First-principles data

crystal; symmetry; system; theory; remark; configurational energy relative to the ordered Pm structure containing 67% unlike pairs [meV per atom]
Ag8Al3Ga3; Pm; Pm order with 58% unlike pairs; r²SCAN+D4+SOC; doubtful: it includes the strain energy of another functional's geometry; 0.387